compound; space group; case; experiment; theory; calculated E_g [eV]
copper fluoride (CuF3); P6322; -2% biaxial strain in the (10-10) plane; -; DFT-HSE06; 0.40
indium gallium aluminum phosphide (In2GaAlP4); P-4m2; -; Al0.25Ga0.25In0.5P (alloy, F-43m): band gap = 2.25 eV (disordered alloy, at direct-indirect crossover composition); DFT-HSE06; 2.16
yttrium scandium sulfide (Y3ScS4); Pm-3m; -; -; DFT-HSE06; 0.00
Bi4P2Se3; P-3m1; -; -; HSE06+D3; 0.72